Simulation summary

Calculations on the complex formed by interstitial carbon and a scandium substitutional on silicon (C$_\text{i}$–Sc$_\text{Si}$) in 4H-silicon carbide (4H, Si(k) site, q = -2, S = 1/2, approx. Cs symmetry) with PBEsol on HSE06 geometries yield a total spin-up minus spin-down population of the C atoms of 0.68 electrons, a total spin-up minus spin-down population of the Sc atoms of 0.11 electrons and a total spin-up minus spin-down population of the Si atoms of 0.21 electrons. Calculations on a substitutional cobalt dopant (CoC) in cubic diamond (carbon) (spin-3/2 center with charge -2 and near-T$_d$ symmetry) with HSE yield a total spin-up minus spin-down population of the C atoms of 0.97 electrons and a total spin-up minus spin-down population of the Co atoms of 2.02 electrons.